Computed values

- In segregated at the Σ9 (221)[11̄0] symmetric tilt grain boundary in bcc Mo, A = 0.89 nm² per solute: RPBE (remark: only its sign in r2SCAN was checked against measurements) Rice-Wang strengthening energy per solute atom (positive = strengthening, negative = embrittling), solute in its most stable site on either fracture surface -1.34 eV